* SiO2 layer on Si(001), Si dangling bond (backed by three Si, a centre of the Pb family) near the interface, 0.9 Å into the Si from interface 1, total charge 0, reaction: Si-Cl + H2O → Si-OH + HCl: hybrid DFT (HSE06) (remark: one path at one site in one model; more than one step, with one saddle converged; not checked against measurements) ΔE_TS relative to a lone neutral passivated DB and H2O gas 1.65 eV
* a Si dangling bond (backed by three Si) near the interface of HfO2 on Si(001), 0.7 Å into the Si from interface 2, the lower (001) face of Si against HfO2, total charge 0, reaction: Si-Cl + H2O → Si-OH + HCl: DFT (r2SCAN) (remark: one path at one site in one model; an end point may not be fully relaxed; more than one step, with one saddle converged; not checked against measurements) ΔE_TS relative to a lone neutral passivated DB and H2O gas 1.27 eV
* near-interface Ge dangling bond with three Ge back-bonds at Al2O3/Ge(001), 0.7 Å into the Ge from interface 1, the upper (001) face of Ge against Al2O3, total charge 0, reaction: Ge-H + H2O → Ge-OH + H2: RPBE (remark: one path at one site in one model; an end point may not be fully relaxed; more than one step, with one saddle converged; not checked against measurements) ΔE_TS relative to a lone neutral passivated DB and H2O gas 2.09 eV